In4NPAs2 [Pm] (ordered Pm structure with 46% unlike-atom pairs) was studied in PBE, where its configurational energy relative to the ordered Pm structure containing 62% unlike pairs equals 20.03 meV/atom.